At the DFT-r2SCAN level, the Al5Co2Hf(100) surface (space group #139) (9.8 Å film) shows an electronic density of states near the Fermi level (within about 0.2 eV) of 0.616 states/eV per atom.
According to DFT-r2SCAN, the Pt3Rh2(110) surface (space group #139) (7.7 Å film) has an electronic density of states near the Fermi level (within about 0.2 eV) of 1.585 states/eV per atom.
According to r2SCAN+rVV10, the In2Ir(101) surface (space group #140) (10.7 Å film) has an electronic density of states near the Fermi level (within about 0.2 eV) of 0.357 states/eV per atom.
According to DFT-PBEsol, CuTi6Te2 (space group #189) has an electronic density of states near the Fermi level (within about 0.2 eV) of 0.709 states/eV per atom, an arithmetic mean of the Voigt and Reuss shear moduli of 63.80 GPa, a modulus of elasticity (Hill average) of 164.2 GPa, a stiffness matrix element C11 of 224.1 GPa, a stiffness matrix element C12 of 100.8 GPa and a stiffness matrix element C13 of 80.38 GPa.
According to DFT-r2SCAN, a (10-10) slab of Ir3Ti4 (about 13 Å thick, with Zr for the outermost Ti) has an electronic density of states near the Fermi level (within about 0.2 eV) of 0.735 states/eV per atom.
At the DFT-PBEsol level, the AlCu5Ni6(001) surface (space group #71) (10.7 Å film) shows an electronic density of states near the Fermi level (within about 0.2 eV) of 1.038 states/eV per atom.
At the DFT-r2SCAN level, the Pd3Te2(0001) surface (space group #155) (7.9 Å film) shows an electronic density of states near the Fermi level (within about 0.2 eV) of 0.874 states/eV per atom.
According to DFT-PBEsol, the Ni4Co3Mo(100) surface (space group #139) (3.5 Å film) (remark: doubtful) has an electronic density of states near the Fermi level (within about 0.2 eV) of 1.139 states/eV per atom, a DOS spin polarization near EF of -32.19 % and a maximum spin magnetic moment on a single atom of 1.809 Bohr magnetons.
According to WC, the Ag2ZrHf(110) surface (space group #99) (7.3 Å film) has an electronic density of states near the Fermi level (within about 0.2 eV) of 0.872 states/eV per atom.
According to DFT-PBEsol, AlRu4Ta2Ti (space group #123) has an electronic density of states near the Fermi level (within about 0.2 eV) of 0.526 states/eV per atom, an arithmetic mean of the Voigt and Reuss shear moduli of 108.4 GPa, a modulus of elasticity (Hill average) of 283.7 GPa, a stiffness matrix element C11 of 373.6 GPa, a stiffness matrix element C12 of 180.9 GPa and a stiffness matrix element C13 of 174.7 GPa.
At the DFT-PBEsol level, a (010) slab of OsMgO4 (about 13 Å thick ({110} on the underlying tetragonal axes), with S for the outermost O) shows an electronic density of states near the Fermi level (within about 0.2 eV) of 0.444 states/eV per atom and a DOS spin polarization near EF of 24.88 %.
At the DFT-PBEsol level, the (11-20) surface of Ru2CoNi (space group R-3m) (7.8 Å film) shows an electronic density of states near the Fermi level (within about 0.2 eV) of 1.531 states/eV per atom, a DOS spin polarization near EF of -5.27 % and a maximum spin magnetic moment on a single atom of 1.587 Bohr magnetons.
At the DFT-HSE06 level, AuFe2Zr3 (space group #123) shows an electronic density of states near the Fermi level (within about 0.2 eV) of 0.464 states/eV per atom.
According to DFT-HSE06, the RhIrLa2B2N2(001) surface (space group #115) (7.5 Å film) has an electronic density of states near the Fermi level (within about 0.2 eV) of 0.224 states/eV per atom.
At the DFT-HSE06 level, Nb4W2Mo3 (space group P-3m1) shows an electronic density of states near the Fermi level (within about 0.2 eV) of 0.456 states/eV per atom.
At the DFT-PBEsol level, the PdCo4(10-11) surface (space group #166) (4.4 Å film) shows an electronic density of states near the Fermi level (within about 0.2 eV) of 1.079 states/eV per atom, a DOS spin polarization near EF of -71.20 % and a maximum spin magnetic moment on a single atom of 1.954 Bohr magnetons.
At the DFT-r2SCAN level, SnY5S4 (space group #87) shows an electronic density of states near the Fermi level (within about 0.2 eV) of 0.394 states/eV per atom.
According to DFT-PBEsol, the Cu3NiCo3(010) surface (space group #44) (7.0 Å film) has an electronic density of states near the Fermi level (within about 0.2 eV) of 0.918 states/eV per atom, a DOS spin polarization near EF of -59.52 % and a maximum spin magnetic moment on a single atom of 1.835 Bohr magnetons.
At the r2SCAN+rVV10 level, Al2CuPd2Y3Mg (space group #38) shows an electronic density of states near the Fermi level (within about 0.2 eV) of 0.577 states/eV per atom.
According to HISS, the SnCuAg2Te4(100) surface (space group #121) (15.3 Å film) has an electronic density of states near the Fermi level (within about 0.2 eV) of 0.286 states/eV per atom.
According to HSE06+D3(BJ), a sheet of Ga4S3Te3 (space group Cm) (1 layer) has an electronic density of states near the Fermi level (within about 0.2 eV) of 0.132 states/eV per atom.
According to DFT (LDA), a (110) slab of Al3Zr2 (about 9 Å thick ({210} on the underlying cubic axes), with Sn for the outermost Al) has an electronic density of states near the Fermi level (within about 0.2 eV) of 0.780 states/eV per atom.
According to DFT (LDA), the Sn2Ag3Au4(100) surface (space group #12) (4.4 Å film) (remark: doubtful) has an electronic density of states near the Fermi level (within about 0.2 eV) of 0.499 states/eV per atom.
According to DFT-HSE06, the Pd3Fe(11-20) surface (space group #166) (4.1 Å film) (remark: doubtful: the cells may be in different spin or electronic states, so their differences needn't come from the stated change) has an electronic density of states near the Fermi level (within about 0.2 eV) of 0.336 states/eV per atom, a DOS spin polarization near EF of -26.41 % and a maximum spin magnetic moment on a single atom of 3.483 Bohr magnetons.
At the DFT-r2SCAN level, a (110) slab of IrMoTaTi (about 9 Å thick, with Rh for the outermost Ir) shows an electronic density of states near the Fermi level (within about 0.2 eV) of 0.638 states/eV per atom.
According to DFT (LDA), the (010) surface of MgZrNi2 (space group Amm2) (6.7 Å film) has an electronic density of states near the Fermi level (within about 0.2 eV) of 0.930 states/eV per atom.
At the DFT-r2SCAN level, the BiCa2As(110) surface (space group #123) (12.5 Å film) shows an electronic density of states near the Fermi level (within about 0.2 eV) of 0.504 states/eV per atom.
At the optB88-vdW level, the AgZrMg(110) surface (space group #129) (11.6 Å film) shows an electronic density of states near the Fermi level (within about 0.2 eV) of 0.780 states/eV per atom.
At the optB88-vdW level, the CuAu3Hf2(110) surface (space group #99) (9.8 Å film) (remark: doubtful) shows an electronic density of states near the Fermi level (within about 0.2 eV) of 0.358 states/eV per atom.
At the DFT-HSE06 level, the (11-20) surface of SrNiCuSi (space group R3m) (4.0 Å film) shows an electronic density of states near the Fermi level (within about 0.2 eV) of 0.874 states/eV per atom.
At the DFT-r2SCAN level, the (10-10) surface of Au5Cu (space group P-62m) (8.5 Å film) (remark: doubtful) shows an electronic density of states near the Fermi level (within about 0.2 eV) of 0.274 states/eV per atom.
At the BLYP level, the In3Ni7(100) surface (space group #12) (19.5 Å film) shows an electronic density of states near the Fermi level (within about 0.2 eV) of 0.935 states/eV per atom.